Computed values

Compound & Symmetry & Theory & Cohesive energy by diffusion Monte Carlo [eV per atom] \\
\hline
MgBe8P6 & P2/m & diffusion Monte Carlo on cohesion (with LDA's fixed nodes) & 3.62 \\
Ca2Si & Fm-3m & diffusion Monte Carlo on cohesion (with LDA's fixed nodes) & 3.23 \\
ZrP2S6 & C2/m & diffusion Monte Carlo on cohesion (with LDA's fixed nodes) & 4.00 \\
BaSr2O3 & P-3m1 & diffusion Monte Carlo on cohesion (with LDA's fixed nodes) & 5.14 \\
NaLi5S3 & Imm2 & diffusion Monte Carlo on cohesion (with LDA's fixed nodes) & 3.46 \\
MgBe(SeO4)2 & P-4 & diffusion Monte Carlo on cohesion (with LDA's fixed nodes) & 4.17 \\
Ba2Mg(NH2)6 & R-3 & diffusion Monte Carlo on cohesion (with LDA's fixed nodes) & 3.55 \\
ScSBr & Pmmn & diffusion Monte Carlo on cohesion (with LDA's fixed nodes) & 4.82 \\
Sb14B19N19Te14S7 & P3 & diffusion Monte Carlo on cohesion (with LDA's fixed nodes) & 4.82 \\
YAl3O6 & C2/c & diffusion Monte Carlo on cohesion (with LDA's fixed nodes) & 6.64 \\
ScBeAlC2 & P3m1 & diffusion Monte Carlo on cohesion (with LDA's fixed nodes) & 5.67 \\
CaCl2F8 & C2/c & diffusion Monte Carlo on cohesion (with LDA's fixed nodes) & 2.45 \\